Q: What does PBEsol give for brezinaite (Cr₃S₄)?
A: The current-weighted average electron MFP ⟨ℓ⟩ at 300 K is 1.6 nm and the abs((j_↑ − j_↓)/(j_↑ + j_↓)) is 0.0 %.

Task: estimate the PBEsol result for GdCo2B2 (space group I4/mmm).
Answer: current-weighted average electron MFP ⟨ℓ⟩ at 300 K 11 nm and spin polarisation of the current towards the majority spin 6 %

Task: estimate the PBEsol result for NiCu (space group P4/nmm).
Answer: current-weighted average electron MFP ⟨ℓ⟩ at 300 K 45 nm and spin polarisation of the current towards the majority spin 88 %

Q: What does PBEsol give for YMn2Si2 (space group I4/mmm)?
A: The current-weighted average electron MFP ⟨ℓ⟩ at 300 K is 6.7 nm and the abs((j_↑ − j_↓)/(j_↑ + j_↓)) is 0.0 %.

Q: What does PBEsol give for MnCo₂Al₃ (space group No. 123)?
A: The current-weighted average electron MFP ⟨ℓ⟩ at 300 K is 18 nm and the abs((j_↑ − j_↓)/(j_↑ + j_↓)) is 0.0 %.

Task: estimate the PBEsol result for Rh₂CoSn (space group No. 139).
Answer: current-weighted average electron MFP ⟨ℓ⟩ at 300 K 15 nm and spin polarisation of the current towards the majority spin 74 %

Task: estimate the PBEsol result for monoclinic Cr₃Se₄.
Answer: current-weighted average electron MFP ⟨ℓ⟩ at 300 K 5.3 nm and spin polarisation of the current towards the majority spin 6 %

Q: What does PBEsol give for Co₆Ge₂B (space group No. 38)?
A: The current-weighted average electron MFP ⟨ℓ⟩ at 300 K is 1.1 nm and the abs((j_↑ − j_↓)/(j_↑ + j_↓)) is 0.0 %.